First-principles data

| crystal | case | functional | lowest Hirshfeld spin population on one amido ligand | highest Hirshfeld spin population on one amido ligand |
|---|---|---|---|---|
| gaseous GeF(NH2)3⁺ | doublet, cation of: triaminofluorogermane | ωB97X-D3(BJ) | 0.00 | 0.50 |